First-principles data

thortveitite-type Sc2Ge2O7 [C2/m], at 3 GPa
functional: r2SCAN
strong optical absorption onset E_onset at 10 μm⁻¹: 5.587 eV
spectral reflectance at 589 nm: 9.836 %
real part of the complex refractive index at 589 nm: 1.914
589 nm extinction coefficient: 0.000
real part of the complex refractive index at 193 nm: 2.556
193 nm extinction coefficient: 0.660
experimental value: Sc2Ge2O7 (C2/m) at ambient pressure: refractive index = 1.847